DFT results

[r²SCAN] Fe2TiAl (space group Fm-3m), (311) surface: specific surface energy = 2.15 J m-2